Computed values

crystal  space group  system  method  ¹⁴N principal hyperfine coupling constant (smallest in magnitude) [MHz]  ¹⁴N A-tensor eigenvalue of intermediate magnitude [MHz]  ¹⁴N HFC tensor principal value of greatest magnitude [MHz]  part of the ¹⁴N hyperfine constant a_iso due to core-electron spin polarization [MHz]
beta-Si3N4  P63/m  vacancy of Si next to interstitial O, charge -3, spin 1/2, about Cs symmetry, nucleus: N with 1 O at 1.33 Å and 2 Si at 1.75 Å, 1.33 Å from the atom with the most spin  hybrid DFT (HSE06)  7.62  7.67  51.8  -13.6